Formula  Space group  System  Theory  Remark  Total spin moment per cell [μ_B]  Largest on-site spin moment [μ_B]
Hf2S3Se3Ti  P3m1, trigonal  I_Se center (site 1 of 3), substituted fraction x = 1/12  PBE+D3(BJ)  doubtful: the moment doesn't fit the electron count, so bands are partly filled on this k-mesh  0.817  0.214
CrOBr (chromium oxybromide)  Pmmn, orthorhombic  neutral Va_Cr center, 24 atoms/cell  LDA  -  18  2.827
SSeZn2  C222, orthorhombic  neutral Va_Zn center, in-plane biaxial strain of +0.75%, (110) orientation (pseudocubic {100}), 32-atom simulation cell  rSCAN  doubtful: the moment doesn't fit the electron count, so bands are partly filled on this k-mesh  0.889  0.141
CaFeO7P2  P-1, triclinic  neutral Ca_Fe center, 44 atoms/cell  r2SCAN  -  12  3.455
VCl3 (vanadium(III) chloride)  -  Mg_V center in a sheet, doped with 25% magnesium  PBEsol  -  5  1.571
ScGaO3  Cm  neutral Sc vacancy (6-fold site), 30-atom cell  PBE  -  3  0.533
AlAs4GaIn2  Pmm2, orthorhombic  neutral Va_Al center, 32 atoms/cell  LDA  doubtful: the moment doesn't fit the electron count, so bands are partly filled on this k-mesh  0.727  0.092
Ge2Si  P3m1, trigonal  neutral Va_Ge center (site 8 of 8), 36 atoms/cell  RPBE  doubtful  0.141  0.025